Crystal  Symmetry  System  Theory  Remark  Result  expt.
Ge–Si bond cleavage in GeH(SiH3)F-SiH3 (a cluster model of SiGe) by HF2⁻ in aqueous solution  -  3 further explicit waters, etchant at 1 mol/L, associative path  ωB97M-V/SMD//B3LYP-D4  this method missed its lab check; no saddle was found, so a constrained structure stands in for it  Gibbs energy of the second transition state relative to the separated reactants (Ge-Si breaks, 25 °C) 142.9 kJ/mol  -
hydroxylated α-cristobalite SiO2(101) (single silanols, 4.9 OH/nm²)  -  surface O atom (bonded to Si, and to Si of the adsorbate; level with the adsorbate-free surface's top heavy atom) beside the adsorbed product of the step O-H* + SiMe3(NEt2) → O-SiMe2(NEt2)* + CH4, coverage 0.61 per nm²  HSE06 ΔSCF on r2SCAN+rVV10 geometries  its lab check passed, but had no case like this; the product may have lower forms  core-level O 1s binding energy (from the vacuum level of the adsorbate-free surface, calibrated to one measured line) 537.55 eV; core-level O 1s binding-energy shift (relative to the substrate's own line) -0.41 eV  -
InGaZnO4:Ta (R3m) at a doping concentration of 7.7×10²⁰ cm⁻³ (6.25% of Ga replaced)  -  crystal with Ga and Zn in separate layers, periodic array of neutral dopants, at the undoped r2SCAN lattice, no spin-orbit coupling  LAK on r2SCAN geometries  the same calculation in HSE06 missed its lab check  rise of the absorption edge (undoped host with as many electrons in rigid bands) 1.409 eV; optical effective mass (undoped host with as many electrons in rigid bands) 0.497 m_e; unscreened plasma energy (undoped host with as many electrons in rigid bands) 2.06 eV  -
4H-SiC  -  As–vacancy pair moving on the Si sublattice, path: the lowest for long-range travel within one plane, charge -2  DFT (r2SCAN)  a rival form or path lies close; the supercell may bias an open shell's anisotropy; not checked against measurements  lowest principal value of the saddle's elastic dipole less the ground state's orientation average (positive if it expands the crystal) -14.8 eV; middle principal value of the saddle's elastic dipole less the ground state's orientation average (positive if it expands the crystal) -5.0 eV; highest principal value of the saddle's elastic dipole less the ground state's orientation average (positive if it expands the crystal) 12.7 eV  -
Si(100)(2×1) with two F atoms per dimer (one on each Si)  -  etch step (*O)(*Si)(*SiF)SiF + HF(g) → (*O)(*Si)SiF2 + *SiHF (HF breaking the Si-Si dimer bond; O inserted in one of its back bonds), 1.18 nm² cell  transition-state theory on r2SCAN+rVV10  this method missed its lab check on barriers  log10 of the rate of crossing the barrier in s⁻¹ (from the gas at 1 Torr, per free site, 25 °C) -15.8; log10 of the rate of crossing the barrier in s⁻¹ (from the gas at 1 Torr, per free site, 250 °C) -7.7; log10 of the rate of crossing the barrier in s⁻¹ (from the gas at 1 Torr, per free site, 600 °C) -3.2; log10 of the rate constant of crossing the barrier in s⁻¹ (from the adsorbed state, 25 °C) -13.1; log10 of the rate constant of crossing the barrier in s⁻¹ (from the adsorbed state, 250 °C) -2.4; log10 of the rate constant of crossing the barrier in s⁻¹ (from the adsorbed state, 600 °C) 3.3  -
dissociation of adsorbed CHCHCHC into adsorbed CCHCHC and H on Ir(111)  -  -  optB88-vdW//rev-vdW-DF2  the same calculation in rev-vdW-DF2 missed its lab check  activation barrier from the adsorbed reactant 0.43 eV  -
W(110) (clean surface)  -  reaction HfCp(NMe2)3 → Hf(C5H5)(NMe2)2* + NMe2* (HfCp(NMe2)3 = (cyclopentadienyl)tris(dimethylamido)hafnium) at a full inhibitor layer of butanoic acid (bound by nPrCOOH → C4H7O* + O* + ½ H2; 4.0 per nm²), 1.48 nm² cell, gas at 10 Pa  transition-state theory on rev-vdW-DF2//r2SCAN+rVV10  not checked against measurements; from a constrained structure, not a true saddle; the final products' energy is unknown; with estimated vibrations  log10 of the net rate per site in s⁻¹, ignoring competing reactions (150 °C) -37.8; log10 of the net rate per site in s⁻¹, ignoring competing reactions (250 °C) -31.9; log10 of the net rate per site in s⁻¹, ignoring competing reactions (350 °C) -27.9  -
CH3C(O)CHC(CH2)O_ads → CH3CCHC(CH2)O_ads + O_ads on aluminum-terminated theta-phase CuAl2(001)  -  -  harmonic transition-state theory on RPBE//rev-vdW-DF2  -  log10 of the forward rate constant in s⁻¹ (200 °C) 11.2; log10 of the forward rate constant in s⁻¹ (300 °C) 11.5; log10 of the forward rate constant in s⁻¹ (400 °C) 11.8; log10 of the backward rate constant in s⁻¹ (300 °C, per site at unit coverages) 0.9  -
α-Al2O3  R-3c  C on O's site next to C on O's site, charge +2, C1 symmetry, local vibrational mode: the only one, mainly a stretch of C-C  RPBE at r2SCAN's lattice  its lab check passed, but had no case like this  harmonic wavenumber 1795 cm-1  -
bare Cu(111) versus amorphous SiO2 with 4.1 OH per nm²  -  initial uptake of HfI4 with no inhibitor, precursor at 10 Pa  transition-state theory on r2SCAN+rVV10 (no better than guessing on published processes)  this method missed its lab check on sticking probabilities; first steps on ideal surfaces, not a film's selectivity; one patch of a glass that a learned potential made; the reference surface relaxed to a lower form; the slab has a lower form; this approach missed its lab check on selectivity; uptake on Cu(111) may be too high  log10 of the uptake rate on Cu(111) over that on SiO2 (150 °C) 0.0; log10 of the uptake rate on Cu(111) over that on SiO2 (250 °C) 0.0; log10 of the uptake rate on Cu(111) over that on SiO2 (350 °C) 0.0  -
O_Al defect 2.1 Å beneath the Al/Ni-terminated (110) surface of NiAl  -  O relaxes off the site  rev-vdW-DF2  this method missed its lab check on pure metals; metastable, as the impurity lies over 1 eV lower away from the site  substitution energy (O taken from gaseous H2O minus H2, Al returned to solid Al) 3.26 eV; segregation energy (from the like site 4.2 Å deep, negative if this site is favored) -0.16 eV  -
TiN  Fm-3m  Pt at an interstitial site (Pt_i)  optB86b-vdW on r2SCAN geometries  not checked against measurements; it pushes an atom of N off its site  solution energy (against bulk Pt) 10.81 eV  -
interstitial hydrogen in amorphous InGaZnO4 quenched at 3 K/ps  -  charge +1, as a hydroxyl whose O is bonded to Zn at 2.05 Å, Zn at 2.08 Å, In at 2.34 Å, with the next O 2.37 Å from H  DFT (r2SCAN)  a learned potential made the glass; this method's wavenumbers just missed their lab check  harmonic O-H stretch wavenumber 3633 cm-1; O-H bond length 0.973 Å; Bader charge of H 0.58 e  -
blue gold (In2Au)  -  averaged over orientations, single crystal with fully diffuse surfaces  RPBE + a Boltzmann size-effect model  not checked against measurements; its bulk resistivity comes from a calculation that missed its lab check  thin-film resistivity at 295 K (5 nm thick) 21.2 μΩ cm; thin-film resistivity at 295 K (10 nm thick) 15.6 μΩ cm; thin-film resistivity at 295 K (20 nm thick) 12.6 μΩ cm; thin-film resistivity at 295 K (50 nm thick) 10.8 μΩ cm  -
diamond (C)  -  O on a lattice site (O_C), charge -2, atom: C with 1 O at 1.37 Å and 3 C at 1.51 to 1.59 Å, 1.4 Å from the defect  r2SCAN ΔSCF  such values missed their lab check  core-level C 1s binding-energy shift (relative to the perfect crystal) -0.22 eV; initial-state part of the C 1s shift (relative to the perfect crystal) -0.22 eV; final-state (screening) part of the C 1s shift (relative to the perfect crystal) 0.00 eV  -
an isolated pair of neutral He and Xe atoms  -  lowest electronic state found, classical scattering by the repulsive part of the potential, He striking Xe at rest, by laboratory energy  scalar-relativistic r2SCAN  this method missed its lab check on noble gases' repulsion below 80 eV  nuclear stopping cross section (at 103 eV) 12.1 eV Å²; nuclear stopping cross section (at 309 eV) 17.8 eV Å²; nuclear stopping cross section (at 1030 eV) 23.0 eV Å²; nuclear stopping cross section (at 3091 eV) 25.5 eV Å²  -
gas-phase electron–MgCl(NH2) collision process yielding the Mg(NH2)⁺ fragment ion, a neutral Cl atom and 2 free electrons  -  -  r2SCAN-D4//ωB97X-D3(BJ)  not checked against measurements  thermochemical threshold energy at 0 K 11.97 eV  -
the gas-phase dissociative electron attachment e⁻ + Mg(EtCp) → Mg + EtCp⁻  -  -  ωB97M-V//ωB97X-D3(BJ)  not checked against measurements  thermochemical threshold energy at 0 K -0.06 eV  -
amorphous Si2N2O with 1.7 NH2, 3.4 OH and 3.4 NH per nm²  -  reaction NH2* + aniline → NHPh* + NH3 (surface group's replacement), 1.18 nm² cell  HSE06-D3(BJ)//r2SCAN+rVV10  its edge-sharing tetrahedra may be unusually reactive; one patch of a glass that a learned potential made  calculated gap of the thin slab with its surface states (after the step, with any gaseous product gone) 4.99 eV; highest occupied level of the slab (after the step, with any gaseous product gone, relative to vacuum) -5.96 eV; lowest unoccupied level of the slab (after the step, with any gaseous product gone, relative to vacuum) -0.97 eV  -
a shorted capacitor of wurtzite GaN (0001) between Co(0001) electrodes  -  8 cation planes thick, hcp Co strained to fit the film, abrupt single-domain model  PBEsol with a finer k-mesh on r2SCAN+rVV10 geometries  the same calculation in HSE06 missed its lab check; an electrode reconstructed; in GaN, electron barriers came out too high and hole barriers too low  electron barrier (interface that the polarization points away from) 0.57 eV; electron barrier (interface that the polarization points toward) 1.01 eV; hole barrier (interface that the polarization points away from) 1.33 eV; hole barrier (interface that the polarization points toward) 0.89 eV  -
rock-salt ZrC  Fm-3m  -  optB88-vdW//rev-vdW-DF2  not checked against measurements  energy of formation -0.97 eV per atom  formation enthalpy = -1.047 eV/atom (cubic, NaCl-type)
the gas-phase reaction Al(CH3CH(CH3)O)(N(CH3)2)2 → Al(N(CH3)2)2(CH3CHO) + CH3  -  -  ωB97M(2)//PBE0-D3(BJ)  not checked against measurements  reaction enthalpy at 298 K 362.6 kJ/mol  -
Cl at the Σ5 (001) twist grain boundary in fcc Cu  -  substituting for Cu, 3.13 solute atoms per nm²  LAK + Landauer transport  the same calculation in r2SCAN missed its lab check on pure metals' clean boundaries; the solute changed the boundary's structure; may not be converged  specific resistance added to the clean boundary's 0.434 fΩ m²; specific resistance 0.590 fΩ m²; mean electron reflection probability 39.4 %; Landauer conductance per area 0.6679 ×10¹⁵ S/m²  -
the gas-phase abstraction ZrCl4 + H → ZrCl3 + HCl  -  -  ωB97M-V//ωB97X-D3(BJ)  -  Eckart tunneling factor at the highest transition state (100 °C) 1.1; Eckart tunneling factor at the highest transition state (200 °C) 1.1; Eckart tunneling factor at the highest transition state (300 °C) 1; Eckart tunneling factor at the highest transition state (400 °C) 1  -